First-principles data

r2SCAN meta-GGA run on TiFeCoGa in F-43m, (110) surface, 4.1 Å film (remark: doubtful) finished: N(E) within ~0.2 eV of E_F = 0.766 states/eV per atom, spin polarization P close to the Fermi level = -52.61 %, maximum local spin moment = 2.357 μB
GGA-PBEsol run on HfNbCS(11-20) surface in #187, 6.6-Å-thick slab finished: N(E) within ~0.2 eV of E_F = 0.503 states/eV per atom
r2SCAN+SOC run on calcium rhodium germanide CaRh2Ge2 in #129, (100) face, 4.2-Å-thick slab finished: N(E) within ~0.2 eV of E_F = 0.538 states/eV per atom
HSE12s+SOC run on Y3PtIn3Sn2 intermetallic, (10-10) film, thickness: approx. 13 Å, indexing: ordered cell, substitution: Si for outermost Sn finished: N(E) within ~0.2 eV of E_F = 0.296 states/eV per atom